orthorhombic barium magnesium arsenide Ba2MgAs2(110) slab [Ibam]
functional: r2SCAN meta-GGA
surface formation energy: 0.6 J/m^2

hexagonal zinc tin oxide Zn2Sn3O8(11-20) slab [P63mc]
functional: r2SCAN meta-GGA
surface formation energy: 0.9 J/m^2

Sr3N2 [Ia-3], (332) surface
functional: r2SCAN meta-GGA
remark: may be polar
surface formation energy: 0.7 J/m^2

tetragonal neodymium iridium silicide NdIrSi3(101) slab [I4mm]
functional: r2SCAN meta-GGA
surface formation energy: 1.4 J/m^2

G-phase Hf6Co7Al16(100) slab
functional: r2SCAN+rVV10
surface formation energy: 2.4 J/m^2

AgMg2AlSe4 [I-42m], (001) surface
functional: r2SCAN meta-GGA
surface formation energy: 0.7 J/m^2

hexagonal scandium copper aluminum silicide Sc3CuAl3Si2(10-10) slab [P-62m]
functional: r2SCAN meta-GGA
surface formation energy: 1.4 J/m^2

GaHf3N2 [P63/mmc], (10-11) surface
functional: DFT (PBEsol)
surface formation energy: 2.0 J/m^2

antiperovskite Co3CuN(111) slab
functional: r2SCAN meta-GGA
surface formation energy: 2.0 J/m^2

orthorhombic Nd-Ag-Zn compound NdAg6Zn6(001) slab [Immm]
functional: r2SCAN meta-GGA
surface formation energy: 1.1 J/m^2

Ca2Sn3O8 [R-3m], (0001) surface
functional: r2SCAN+rVV10
surface formation energy: 1.0 J/m^2

monoclinic Fe-Co compound Fe2Co13(310) slab [C2/m]
functional: r2SCAN meta-GGA
surface formation energy: 2.6 J/m^2

cubic lead zirconate(100) slab [Pm-3m]
functional: r2SCAN meta-GGA
surface formation energy: 0.7 J/m^2

tetragonal platinum germanide Pt8Ge(100) slab [I4/mmm]
functional: r2SCAN meta-GGA
surface formation energy: 1.7 J/m^2

orthorhombic barium zinc tin oxide Ba8Zn15SnO24(001) slab [Fmm2]
functional: r2SCAN meta-GGA
surface formation energy: 0.6 J/m^2

monoclinic SrAl4O7 (strontium dialuminate) [C2/c], (111)-oriented surface
functional: r2SCAN meta-GGA
surface formation energy: 1.3 J/m^2